{"compound": "Ge1 Ru6 Sn2 Zr3", "space_group": "Immm", "method": "r2SCAN meta-GGA", "mean distance from Ge to its 8 nearest neighbours [Å]": 2.724}
{"compound": "La2Ni8SiGe", "space_group": "Immm", "method": "r2SCAN meta-GGA", "mean distance from Ge to its 8 nearest neighbours [Å]": 2.452}